With RPA@PBEsol, we obtain for AlPtCoMn in F-43m, No. 216 (remark: doubtful: it includes the strain energy of another functional's geometry) a formation energy of -0.60 eV/atom.
With WC, we obtain for AgAu4La in F-43m, No. 216 (remark: doubtful: it includes the strain energy of another functional's geometry) a formation energy of -0.45 eV/atom.
With GGA-PBEsol, we obtain for Ga3InP2As2 in P-4m2, No. 115 a formation energy of -0.30 eV/atom.
Calculations on Li2RbTlSe2 in P4mm, No. 99 with r2SCAN-L (remark: doubtful: it includes the strain energy of another functional's geometry) yield a formation energy of -1.12 eV/atom.
With SevenNet-0+D3(BJ) (machine-learned potential), we obtain for AgGaSeS in Pmm2 (3 + 3 superlattice) a formation energy of -0.48 eV/atom.
Calculations on Ga2In2AsPSb2 in P2, No. 3 (2/2 SL) with SevenNet-0 (machine-learned potential) yield a formation energy of -0.18 eV/atom.
Calculations on WVB2 in Imm2, No. 44 with RPA@r2SCAN yield a formation energy of 0.10 eV/atom.
Calculations on GdKSe2 in R-3m, No. 166 with GGA-PBEsol yield a formation energy of -1.76 eV/atom.
With r²SCAN, we obtain for NiCrW in Imma, No. 74 a formation energy of 0.17 eV/atom.
Calculations on TaScN2 in R3m, No. 160 with LDA (remark: doubtful: it includes the strain energy of another functional's geometry) yield a formation energy of -1.98 eV/atom.
Calculations on D022 NbPd3 in I4/mmm with r2SCAN+D3(BJ) yield a formation energy of -0.45 eV/atom.
With rSCAN, we obtain for Cu2PtAg in P2/m, No. 10 (1/1 SL) (remark: doubtful: it includes the strain energy of another functional's geometry) a formation energy of -0.01 eV/atom.